Simulation summary

Compound & Symmetry & Theory & Result \\
\hline
MnZn$_2$Ga & P4/mmm & r²SCAN & lightness in the CIE L*a*b* color space 80; colour parameter a* 0.00; b* coordinate in CIELAB colour space 8; chroma in the CIE L*a*b* colour space 8 \\
H$_3$SI & R3m & r²SCAN+rVV10 & ab-plane effective electron mass 0.60 m_0; c-axis electron effective mass 1.1 m_0 \\
MoAlSb & I4mm & r²SCAN & average QTAIM charge of Mo -0.50 e; average QTAIM charge of Al 1.18 e; average QTAIM charge of Sb -0.68 e \\
GaAlBr4 & Pnna & r²SCAN+rVV10 & atomic volume 31 Å³ per atom \\